First-principles data

When strontium oxide (SrO2) (No. 62) (+1% isotropic strain within the (010) plane) is calculated with r²SCAN, the hole mass (harmonic mean over directions) is 1.678 m_e, the energy relative to the unstrained cell is 1.127 meV/atom and the mean in-plane stress, positive in tension is 1.299 GPa.
We ran r²SCAN on β-Ga2Se3 (Cc) (+1.8% shear strain between [100] and [010]) and found that its hole mass (harmonic mean over directions) is 0.405 m_e, its energy relative to the unstrained cell is 0.655 meV/atom and its shear stress is 0.459 GPa.
When O6Sb2Zn (No. 12) (pressurized to 10 GPa) is calculated with r²SCAN (remark: doubtful), the hole mass (harmonic mean over directions) is 1.264 m_e.
When SiSn (F-43m) is calculated with PBEsol, the hole mass (harmonic mean over directions) is 0.084 m_e.
We ran r²SCAN on scandium indium nitride (Sc4In3N7) (No. 139) (+1% isotropic strain within the (001) plane) and found that its hole mass (harmonic mean over directions) is 0.521 m_e, its energy relative to the unstrained cell is 2.344 meV/atom and its mean in-plane stress, positive in tension is 3.419 GPa.
We ran PBEsol on As2CdGe2P2Zn (No. 5) (shear strain of +3% between the [010] and [100] directions) and found that its hole mass (harmonic mean over directions) is 0.092 m_e, its energy relative to the unstrained cell is 3.188 meV/atom and its shear stress is 1.527 GPa.
We ran PBEsol on Zn2SnGeN4 (Pmn21) and found that its hole mass (harmonic mean over directions) is 0.286 m_e.
We ran LAK on aluminum tin selenide (Al2SnSe) (No. 122) (remark: doubtful) and found that its hole mass (harmonic mean over directions) is 0.397 m_e.
When 6H-SZn is calculated with LDA, the hole mass (harmonic mean over directions) is 0.390 m_e. In the lab, SZn (phase not stated) shows a hole mass of 0.58 m_e (300 K, zincblende and wurtzite not distinguished).
When GeSe2Sr (No. 26) is calculated with PBEsol (remark: doubtful), the hole mass (harmonic mean over directions) is 0.311 m_e.
When SiO2 (P21) is calculated with HSE06 (remark: doubtful), the hole mass (harmonic mean over directions) is 2.136 m_e.
We ran r²SCAN+rVV10 on GeSSb4Te6 (No. 164) (remark: doubtful: the gap is so narrow that the bands may be inverted) and found that its hole mass (harmonic mean over directions) is 0.091 m_e.
When BaPbSn2O6 (Amm2) (+0.5% biaxial strain in the (001) plane) is calculated with PBEsol, the hole mass (harmonic mean over directions) is 1.325 m_e, the energy relative to the unstrained cell is 0.477 meV/atom and the mean in-plane stress, positive in tension is 1.261 GPa.
When gallium aluminum arsenide (GaAl4As5) (No. 119) (uniaxially strained by +2% along [110], zero transverse strain) is calculated with PBEsol, the hole mass (harmonic mean over directions) is 0.197 m_e, the energy relative to the unstrained cell is 2.973 meV/atom and the uniaxial stress, positive in tension is 2.126 GPa.
We ran r²SCAN on Ga2Se2Te (No. 109) and found that its hole mass (harmonic mean over directions) is 0.483 m_e.
We ran r²SCAN+D3(BJ) on C16H11BrO (No. 14) (remark: doubtful: the cell isn't fully relaxed) and found that its hole mass (harmonic mean over directions) is 4.588 m_e.
We ran WC on Cl3Li3MoO3 (No. 146) (remark: doubtful) and found that its hole mass (harmonic mean over directions) is 0.993 m_e.
We ran r²SCAN on Sr3Pb5O8 (I4mm) (remark: doubtful) and found that its hole mass (harmonic mean over directions) is 1.835 m_e.
We ran vdW-DF-C09 on silver yttrium fluoride (AgYF4) (No. 123) (lattice fixed to that of AgSbF4) (remark: doubtful) and found that its hole mass (harmonic mean over directions) is 7.297 m_e.
We ran r²SCAN+D3(BJ) on Mo3S4Se2 (No. 8) and found that its hole mass (harmonic mean over directions) is 0.774 m_e.
When C9H4Cl3IO (No. 2) (pressurized to 6 GPa) is calculated with N12, the hole mass (harmonic mean over directions) is 2.131 m_e.
We ran r²SCAN on Cu3AgNb4O12 (P1) (at 5 GPa) (remark: doubtful) and found that its hole mass (harmonic mean over directions) is 2.493 m_e.
When Al2AsBP2 (No. 156) is calculated with r²SCAN-L, the hole mass (harmonic mean over directions) is 0.336 m_e.
We ran AK13 on HSScSe (No. 36) and found that its hole mass (harmonic mean over directions) is 0.702 m_e.
When C2I4O2Pt2 (No. 15) (-0.75% isotropic strain within the (001) plane) is calculated with HSE06+D3(BJ) (remark: doubtful), the hole mass (harmonic mean over directions) is 1.839 m_e.
We ran PBEsol+D3(BJ) on CaClI (C2/m) and found that its hole mass (harmonic mean over directions) is 0.865 m_e, its shear modulus (Hill average) is 8.21 GPa, its Young's modulus (Hill average) is 21.86 GPa and its Poisson's ratio (Hill average) is 0.331.
When Na6AsPS8 (Pm) (+1% uniaxial strain along [001]) is calculated with r²SCAN (remark: doubtful), the hole mass (harmonic mean over directions) is 5.054 m_e.
We ran vdW-DF2 on barium strontium magnesium oxide (BaSr2Mg3O6) (No. 5) (shear strain of +1.5% between the [100] and [010] directions) and found that its hole mass (harmonic mean over directions) is 2.872 m_e.
When Be2HgSe3TeZn (No. 8) (-1.6% isotropic strain within the (001) plane) is calculated with r²SCAN, the hole mass (harmonic mean over directions) is 0.342 m_e, the energy relative to the unstrained cell is 4.253 meV/atom and the mean in-plane stress, positive in tension is -1.853 GPa.
We ran LDA on Al2Au2GeO6 (No. 12) and found that its hole mass (harmonic mean over directions) is 1.838 m_e.
We ran PBEsol on As3Cs4In4P (No. 1) (remark: doubtful) and found that its hole mass (harmonic mean over directions) is 1.381 m_e.
We ran r²SCAN on C2CuN3 (No. 62) (-1% isotropic strain within the (001) plane) (remark: doubtful) and found that its hole mass (harmonic mean over directions) is 2.720 m_e.